According to DFT (PBE), CdO6Sc2Sn (space group P-6m2) (pressurized to 9 GPa) has a computed bandgap of 0.0 eV. At the DFT (PBEsol) level, baddeleyite-type TiO2 (space group P21/c) (+1% biaxial strain in the (100) plane) shows an a of 4.757 Å, a unit-cell parameter b of 4.915 Å, a cell length c of 5.054 Å, a ρ_calc of 4.559 g/cc, a ⟨d_NN⟩ of 1.916 Å and a shortest Ti–neighbor distance in the first coordination shell of 1.875 Å. Experiment gives unstrained TiO2 (akaogiite, P21/c) a density of 4.72 g/cm³.